First-principles data

At the RPBE//r2SCAN+rVV10 level, the reaction Zr(OiPr)4* → Zr(OiPr)4(g) at the added Zr atom (originally bonded to 6 F) on β-ZrF4(100) with one added ZrF4 unit (1.54 nm² supercell) (remark: not checked against measurements; a state may be metastable) shows an E_des(etch product) of -0.14 eV.
According to RPBE//r2SCAN+rVV10, the reaction Co(HCOO)* + Cl* → CoCl(HCOO)(g) at the added Co atom (originally bonded to 4 Cl) on CoCl2(10-14) with one added CoCl2 unit (1.49 nm² cell) (remark: not checked against measurements; its electronic state is in doubt) has an E_des(etch product) of 0.63 eV.
At the r2SCAN+rVV10 level, the reaction CuCl* → Cu vacancy + CuCl(g) at a top Cu atom (originally bonded to 3 Br) on CuBr(110) (1.78 nm² cell) (remark: not checked against measurements; the whole slab distorted, so it may not be the real surface) shows an E_des(etch product) of 2.94 eV.
At the rev-vdW-DF2//r2SCAN+rVV10 level, the reaction Cr(CH3)3* → Cr vacancy + Cr(CH3)3(g) at a top Cr atom (originally bonded to 5 F) on CrF3(01-12) slab at its fivefold-coordinated site (1.27 nm² supercell) (remark: not checked against measurements; a state may be metastable; includes a rearrangement of the surface; its electronic state is in doubt) shows an E_des(etch product) of 2.61 eV.